According to r²SCAN, with faces that a learned potential relaxed and DFT didn't, Nb13N16 [Pm-3n] has a 5 nm particle formation energy from slabs optimized with a machine learning potential rather than DFT of -1.025 eV atom⁻¹.
At the PBEsol, with faces that a learned potential relaxed and DFT didn't level, BaSrHf2Pd4 [P4/mmm] (face: (0 0 1)) shows a 5 nm particle formation energy from slabs optimized with a machine learning potential rather than DFT of -0.393 eV atom⁻¹.
According to r²SCAN+U, with faces that a learned potential relaxed and DFT didn't, CaFe2O4 (calcium ferrite) [Pnma] has a 5 nm particle formation energy from slabs optimized with a machine learning potential rather than DFT of -2.069 eV atom⁻¹.
At the PBEsol, with faces that a learned potential relaxed and DFT didn't level, Ca4Sb5 [I4/mmm] (face: (0 0 1)) shows a 5 nm particle formation energy from slabs optimized with a machine learning potential rather than DFT of -0.544 eV atom⁻¹.
At the r²SCAN, with faces that a learned potential relaxed and DFT didn't level, SrSF [Cmce] shows a 5 nm particle formation energy from slabs optimized with a machine learning potential rather than DFT of -2.832 eV atom⁻¹.
At the PBEsol, with faces that a learned potential relaxed and DFT didn't level, Nb2VO3 [P4/mmm] shows a 5 nm particle formation energy from slabs optimized with a machine learning potential rather than DFT of -1.877 eV atom⁻¹.
At the r²SCAN+rVV10, with faces that a learned potential relaxed and DFT didn't level, K2MgSiS4 [I-42m] shows a 5 nm particle formation energy from slabs optimized with a machine learning potential rather than DFT of -1.304 eV atom⁻¹.
At the r²SCAN, with faces that a learned potential relaxed and DFT didn't level, GeO2 [P2/m] shows a 5 nm particle formation energy from slabs optimized with a machine learning potential rather than DFT of -1.676 eV atom⁻¹.
According to r²SCAN, with faces that a learned potential relaxed and DFT didn't, In2Hf4N3 [P-3m1] has a 5 nm particle formation energy from slabs optimized with a machine learning potential rather than DFT of -1.131 eV atom⁻¹.
According to r²SCAN+U+rVV10, with faces that a learned potential relaxed and DFT didn't, CaNi4O8 [R-3m] (face: (0 0 1)) has a 5 nm particle formation energy from slabs optimized with a machine learning potential rather than DFT of -1.129 eV atom⁻¹.
According to r²SCAN, with faces that a learned potential relaxed and DFT didn't, BaIr2O6 [P-31m] has a 5 nm particle formation energy from slabs optimized with a machine learning potential rather than DFT of -1.294 eV atom⁻¹.
According to r²SCAN, with faces that a learned potential relaxed and DFT didn't, TiV4Ge3 [I4/mcm] (face: (0 0 1)) has a 5 nm particle formation energy from slabs optimized with a machine learning potential rather than DFT of -0.190 eV atom⁻¹.